r2SCAN gives AuAlSe2 (R-3m) (on the lattice of AuAlS2) a lowest optical-branch frequency at the BZ center (negative for an imaginary mode) of 40.60 1/cm, a mean electronic dielectric constant ε∞ of 8.072, an orientationally averaged refractive index in the long-wavelength limit of 2.841 and a birefringence n∥ − n⊥ relative to the optic axis of 0.378. r2SCAN predicts that Pb4S2SeTe (C2/m, no. 12) has a volume per atom of 29.3 Å³ per atom.